Calculated properties

[HSE] W6Ni7 (R-3m), (10-11) surface, 8.0 Å film: density of states within about 0.2 eV of the Fermi level = 0.616 states/eV per atom
[r²SCAN] L10 VIr (P4/mmm), (101) surface, 8.7 Å film: density of states within about 0.2 eV of the Fermi level = 0.796 states/eV per atom